{"compound": "S-for-Cu substitution at the Al-terminated θ-CuAl2(001)‖TiN(001) coincidence interface", "system": "A = 0.72 nm² per solute, coincidence lattice of 1:4 surface meshes, azimuthal rotation 0°, TiN strained by 0.3% and 0.3%", "method": "DFT-r2SCAN", "remark": "not checked against measurements; an idealized interface, with no sites tried inside the TiN", "free-surface segregation energy from its most stable form, off the lattice sites beside an empty Cu site, in bulk CuAl2 (negative if bound) (solute on the CuAl2 fracture surface) [eV]": -2.41}